crystal, space group, method, remark, formation energy from the elements [eV per atom]
Pb2MgI6, P-31m, SCAN+rVV10, -, -1.06
BaSnV2O8, P-3m1, r²SCAN+rVV10, -, -2.63
La2Au, Fm-3m, DFT (r2SCAN), -, -0.46
Sr3SSe2, Immm, DFT-PBEsol, -, -2.10
NbMo4Pt2Ru, P-4m2, r²SCAN+SOC, -, -0.21
ZrTiMn4, F-43m, DFT (r2SCAN), doubtful, -0.04
Cd2Zn2S3Se, R3m, DFT (LDA), -, -0.70
Pb3Zr2SnO9, P3m1, SevenNet-0+D3(BJ) (machine-learned potential), -, -2.20
InGa4BP6, P3m1, r²SCAN+D3(BJ), -, -0.32
Ca2GaSi3, Pmm2, PET-OMAD-S (machine-learned potential), -, -0.45
Sn2Zn3O5, R3m, DFT (r2SCAN), -, -1.27
Zr3S2Se2Te2, C2/m, r²SCAN+D3(BJ)-ATM, -, -1.49
In3Ga2P3Sb2, R3m, WC, doubtful: it includes the strain energy of another functional's geometry, -0.09
Pb2SnSiAs4, I-4, DFT (r2SCAN), -, 0.01
CdZnGaAl2, I4mm, DFT-PBEsol, -, 0.08
Rb2ZrClBr5, I4mm, PET-MAD-S 1.6 (machine-learned potential), -, -2.04
Ba2ZnTeO6, Fm-3m, BLYP, doubtful: it includes the strain energy of another functional's geometry, -1.86
YAgCuIn, F-43m, DFT (LDA), -, -0.38
ZnCd2HgS4, P-42m, DFT-PBEsol, -, -0.57
In7P4Sb3, R3m, r²SCAN+D3(BJ)-ATM+SOC, doubtful: it includes the strain energy of another functional's geometry, -0.24
SbInS3, P21/m, DFT-PBEsol, -, -0.44
Au2CuAg2Sn, R3m, SOGGA, doubtful: it includes the strain energy of another functional's geometry, 0.16
HfIr2Si2, I4/mmm, DFT-PBEsol, -, -0.88
Cd3ZnHgSe4Te, Cm, DFT (r2SCAN), -, -0.62